Within PET-OMat-S (machine-learned potential), a (110)-oriented cubic Ti-Mo-Al compound TiMo<sub>2</sub>Al surface (F-43m) (4.4 Å film) is found to have a surface energy of 2.01 J/m2.
The (001) facet of monoclinic Mg<sub>2</sub>Y<sub>6</sub>C (magnesium yttrium carbide) (C2/m) (17.1 Å film) was studied in PET-OMat-S (machine-learned potential), where its surface energy equals 0.73 J/m2.